Calculated properties

underdense amorphous InGaZnO4 of density 5.53 g/cm³, In atom (bonded to 5 O; 3.96 Å from the defect) at an O vacancy (charge +2; the missing O was bonded to 1 Ga and 2 Zn; nearest metals Zn at 2.2 Å, Ga at 2.3 Å, Zn at 2.5 Å, Zn at 3.1 Å and Ga at 3.7 Å)
functional: r²SCAN
remark: such values missed their lab check, which had only other elements; a learned potential made the glass
quadrupole coupling constant C_Q of ¹¹⁵In: -256 MHz
asymmetry ηQ of the quadrupole coupling tensor: 0.58

amorphous In2O3, In atom (bonded to 6 O; 3.26 Å from the defect) at interstitial H (charge -1; as H on metal; nearest metals In at 1.9 Å, In at 2.0 Å, In at 2.8 Å, In at 2.8 Å and In at 3.3 Å)
functional: HSE06 on r²SCAN geometries
remark: such values missed their lab check, which had only other elements; a learned potential made the glass; usually not the lowest form at this charge
quadrupole coupling constant C_Q of ¹¹⁵In: 153 MHz

amorphous phase of In-Ga-Zn-O with 2:1:1 cation stoichiometry, In atom (bonded to 5 O; 2.84 Å from the defect) at interstitial H (charge -1; as a hydroxyl; nearest metals Zn at 2.5 Å, Zn at 2.6 Å, Ga at 2.7 Å, In at 2.8 Å and Ga at 3.0 Å)
functional: HSE06 on r²SCAN geometries
remark: such values missed their lab check, which had only other elements; a learned potential made the glass; the structure isn't a minimum in HSE06; metals trap two of the electrons, and in HSE06 such forms are almost never as stable as charge +1; includes a lasting rearrangement of the glass; the sign means little, as η is near 1
quadrupole coupling constant C_Q of ¹¹⁵In: -265 MHz

amorphous phase of In-Ga-Zn-O with 3:1:1 cation stoichiometry, In atom (bonded to 6 O; 3.81 Å from the defect) at interstitial H (charge +1; as a hydroxyl; nearest metals Zn at 2.4 Å, In at 2.6 Å, Ga at 2.7 Å, In at 3.1 Å and In at 3.1 Å)
functional: LAK on r²SCAN geometries
remark: such values missed their lab check, which had only other elements; a learned potential made the glass
quadrupole coupling constant C_Q of ¹¹⁵In: 109 MHz